DFT results

Ca-La-Pd compound Ca3LaPd4 (P4/mmm, No. 123), Mg_Ca center (next to 6 Ca and 8 Pd), 1 out of 12; PBEsol; substitution energy: 0.2 eV
HfZr2Se3S3 (Cm, No. 8); rev-vdW-DF2; mh* (harmonic average over directions): 0.270 m₀
HfZr3P4 (Pm-3m), neutral Zr vacancy, 32-atom cell; HSE06; DOS within ~0.4 eV of EF: 0.372 states/eV per atom
Y-Sc-Ni-Zn compound Y2ScNiZn2 (P2/m, No. 10); PBEsol; atomic volume: 19 Å³/atom